Simulation summary

M06-SX run on Sr8BiSb3O2 (space group Amm2) (remark: doubtful: a reported test of magnetic order or of stability may not show what is said of it) finished: calculated energy band gap = 1.58 eV
HSE06 run on V3Ag2 (space group I4/mmm), (110)-oriented surface, 8.5 Å thick finished: near-Fermi-level density of states (DOS, window half-width ≈ 0.2 eV) = 0.554 states/eV per atom
SevenNet-0 (machine-learned potential) run on Rb4AuBr3 (space group Cmmm), neutral Br vacancy (site 1 of 2), vs. pure elements, 32 atoms/cell finished: formation enthalpy = 2.67 eV
PBEsol run on NbRuCoAg (space group Pmmm), Pt substitutional on Ru, dopant: Pt, 12.5% (remark: doubtful: the average over energy may be far from the value at the Fermi level itself, and can even change the other way) finished: spin polarization near EF = -37.53 %
r2SCAN run on CaCu2Ge (space group P63/mmc) finished: ΔEf = -0.30 eV/atom
PBEsol run on PtNi3Ge2 (space group P4mm), Pb substituting for Ge (next to 5 Ni and 4 Pt), 1 in 8 finished: substitution energy = 1.96 eV
r2SCAN run on CaPdNiP2, (100)-oriented film, ~8 Å thick, outermost Ca replaced by Sr finished: near-Fermi-level density of states (DOS, window half-width ≈ 0.2 eV) = 0.400 states/eV per atom
MACE-MPA-0 (machine-learned potential) run on La6Ge3I5 (space group P-1), neutral I vacancy (site 1 of 3), 28-atom cell, from the pure elements finished: formation enthalpy = 3.18 eV
r²SCAN+SOC run on Sr2CuSi (space group R3m), (11-20)-oriented surface, 4.2 Å thick finished: calculated energy band gap = 0.00 eV
PBEsol+D3(BJ) run on CaGe4O9 (space group C2) finished: calculated energy band gap = 3.21 eV
r²SCAN+rVV10 run on MgMnBi2S4Br2 (space group C2/m), (010)-oriented surface, 7.8 Å thick (remark: not the ground state; doubtful: it includes the strain energy of another functional's geometry) finished: specific surface energy = 0.56 J m-2
HSE06 run on stannite Cu2ZnSiTe4 (space group I-42m), Bi substituting for Te, 1 in 16 (remark: doubtful: it includes the strain energy of another functional's geometry) finished: substitution energy = 1.57 eV
PBEsol run on MoRu2Si (space group P4/mmm), (110) surface, 6.0 Å film finished: specific surface energy = 2.72 J m-2
HSE06 run on fluorite-type PtAl2 (space group Fm-3m), Ag substitutional on Pt, 1 out of 8 finished: near-Fermi-level density of states (DOS, window half-width ≈ 0.4 eV) = 0.335 states/eV per atom
HSE06 run on GaAl4BN6 (space group P3), C substituting for N (site 1 of 4), 1 in 18 finished: calculated largest energy gap near the Fermi level = 3.239 eV, M_tot per cell = 1 μB, largest on-site spin moment = 0.339 μB
HSE06 run on Sr2Sn (space group Pnma), (001) surface, 10.0 Å film finished: calculated energy band gap = 0.48 eV
HSE12s run on KLaS2 (space group R-3m), (11-20)-oriented surface, 4.2 Å thick finished: calculated lowest direct band-gap energy E_dir = 3.799 eV
HSE06 run on Y8Sn5Bi (space group I-4), neutral Y antisite on the Sn site (site 2 of 2), 28 atoms/cell finished: near-Fermi-level density of states (DOS, window half-width ≈ 0.4 eV) = 0.587 states/eV per atom
r2SCAN run on Cr3Mn3O8 (space group C2/m), neutral Cr vacancy (site 2 of 2), 28 atoms/cell (remark: not the ground state) finished: mean outward NN displacement Δr around the defect = 0.193 Å, maximum displacement of a host atom from its unrelaxed position = 0.295 Å
r²SCAN+rVV10 run on Y3Sc7 (space group C2/m), (010)-oriented surface, 7.0 Å thick finished: specific surface energy = 1.25 J m-2
LDA run on CaIn2SnBi2 (space group Pmc21), (110)-oriented surface, 8.6 Å thick (remark: doubtful: it includes the strain energy of another functional's geometry) finished: specific surface energy = 0.51 J m-2
HSEsol run on Rb2ReCl6 (space group Fm-3m) (remark: not the ground state) finished: largest on-site spin moment = 2.103 μB
r²SCAN+SOC run on InGa3As3Sb (space group P3m1), Ge substitutional on Ga (next to 1 As and 3 Sb), 1 out of 12 (remark: doubtful: it includes the strain energy of another functional's geometry) finished: substitution energy = 1.14 eV
HSE06 run on TiWO3 (space group C2/m) finished: calculated energy band gap = 0.00 eV